Simulation summary

Compound & Case & Theory & Remark & Result \\
\hline
amorphous indium gallium zinc oxide with an atomic ratio of In:Ga:Zn = 2:1:1 & Ga atom (bonded to 4 O at 1.81 to 1.91 Å), quenched, defect-free, sample ID 1 & r2SCAN with semicore states & such values missed their lab check; a learned potential made the glass & ⁷¹Ga C_Q 18.2 MHz \\
glassy InGaZnO$_4$ & Ga atom (bonded to 4 O; to 5 O without the defect; 2.84 Å from the defect) at interstitial H (charge +1; as a hydroxyl; nearest metals Zn at 2.2 Å, Zn at 2.4 Å, In at 2.5 Å, Ga at 2.7 Å and Ga at 2.8 Å) & r²SCAN & such values missed their lab check; a learned potential made the glass & ⁷¹Ga C_Q 22.9 MHz; EFG asymmetry parameter η 0.77 \\
amorphous indium gallium zinc oxide with an atomic ratio of In:Ga:Zn = 1:2:1 & Ga atom (bonded to 4 O; 2.66 Å from the defect) at an O vacancy holding one H (charge -1; as H on metal; the missing O was bonded to 1 In and 2 Ga; nearest metals Ga at 1.9 Å, In at 2.5 Å, Ga at 2.7 Å, In at 3.0 Å and In at 3.6 Å) & r²SCAN & such values missed their lab check; a learned potential made the glass; metals trap two of the electrons, and in HSE06 such forms are almost never as stable as charge +1; includes a lasting rearrangement of the glass & ⁷¹Ga C_Q -30.1 MHz; EFG asymmetry parameter η 0.81 \\
amorphous indium gallium zinc oxide with an atomic ratio of In:Ga:Zn = 3:1:1 & Ga atom (bonded to 4 O; 3.27 Å from the defect) at interstitial H (charge -1; as a hydroxyl; nearest metals In at 2.4 Å, In at 2.5 Å, In at 2.9 Å, Ga at 2.9 Å and Ga at 3.3 Å) & LAK on r2SCAN geometries & such values missed their lab check; a learned potential made the glass; metals trap two of the electrons, and in HSE06 such forms are almost never as stable as charge +1 & ⁷¹Ga C_Q 19.8 MHz \\
amorphous indium gallium zinc oxide with an atomic ratio of In:Ga:Zn = 1:3:2 & Ga atom (bonded to 4 O at 1.82 to 1.89 Å) (the 2nd highest in coupling of 3 such), quenched, defect-free, sample ID 1 & HSE06 on r2SCAN geometries & such values missed their lab check; a learned potential made the glass & ⁷¹Ga C_Q 20.1 MHz \\
amorphous indium gallium zinc oxide with an atomic ratio of In:Ga:Zn = 2:2:1 & Ga atom (bonded to 5 O at 1.82 to 2.07 Å), quenched, defect-free, sample ID 7 & LAK on r2SCAN geometries & such values missed their lab check; a learned potential made the glass & ⁷¹Ga C_Q -16.7 MHz \\
glassy Ga$_2$O$_3$ & Ga atom (bonded to 5 O; 3.00 Å from the defect) at interstitial H (charge -1; as a hydroxyl; nearest metals Ga at 2.5 Å, Ga at 2.5 Å, Ga at 2.8 Å, Ga at 3.0 Å and Ga at 3.0 Å) & LAK on r2SCAN geometries & such values missed their lab check; a learned potential made the glass; metals trap two of the electrons, and in HSE06 such forms are almost never as stable as charge +1; includes a lasting rearrangement of the glass & ⁷¹Ga C_Q 12.8 MHz \\
amorphous indium gallium zinc oxide with an atomic ratio of In:Ga:Zn = 1:1:2 & Ga atom (neighbours O at 1.80, 1.84 and 1.86 Å; H at 1.60 Å; nearest metal In at 2.83 Å; 1.6 Å from the defect) at an O vacancy holding one H (charge +1; as H on metal; the missing O was bonded to 2 Ga and 1 Zn; nearest metals Ga at 1.7 Å, Ga at 1.9 Å, Zn at 2.0 Å, In at 3.2 Å and Zn at 3.4 Å) & LAK on r2SCAN geometries & such values missed their lab check; a learned potential made the glass & ⁷¹Ga C_Q 13.8 MHz; EFG asymmetry parameter η 0.35 \\
amorphous indium gallium oxide with an atomic In:Ga ratio of 2:1 & Ga atom (bonded to 6 O at 1.90 to 2.13 Å), quenched, defect-free, sample ID 2 & r2SCAN with semicore states & such values missed their lab check; a learned potential made the glass & ⁷¹Ga C_Q 9.4 MHz \\
amorphous indium gallium zinc oxide with an atomic ratio of In:Ga:Zn = 4:2:3 & Ga atom (bonded to 4 O; 2.49 Å from the defect) at interstitial H (charge -1; as H on metal; nearest metals Zn at 1.6 Å, Zn at 2.0 Å, Ga at 2.5 Å, In at 3.2 Å and In at 3.2 Å) & LAK on r2SCAN geometries & such values missed their lab check; a learned potential made the glass; usually not the lowest form at this charge & ⁷¹Ga C_Q -17.8 MHz \\
amorphous indium gallium zinc oxide with an atomic ratio of In:Ga:Zn = 2:3:1 & Ga atom (neighbours O at 1.85, 1.86 and 1.86 Å; H at 1.61 Å; nearest metal Ga at 3.08 Å; 1.61 Å from the defect) at an O vacancy holding one H (charge +1; as H on metal; the missing O was bonded to 1 In, 2 Ga and 1 Zn; nearest metals Ga at 2.0 Å, Ga at 2.2 Å, Zn at 2.2 Å, In at 2.6 Å and Ga at 2.9 Å) & LAK on r2SCAN geometries & such values missed their lab check; a learned potential made the glass; includes a lasting rearrangement of the glass & ⁷¹Ga C_Q 22.3 MHz; EFG asymmetry parameter η 0.47 \\
amorphous In-Ga-Zn oxide (In:Ga:Zn = 1:4:1) & Ga atom (bonded to 5 O; to 6 O without the defect; 2.52 Å from the defect) at interstitial H (charge +1; as a hydroxyl; nearest metals Ga at 2.5 Å, Ga at 2.5 Å, Ga at 2.7 Å, Ga at 2.7 Å and Ga at 2.8 Å) & r²SCAN & such values missed their lab check; a learned potential made the glass & ⁷¹Ga C_Q 16.7 MHz; EFG asymmetry parameter η 0.25 \\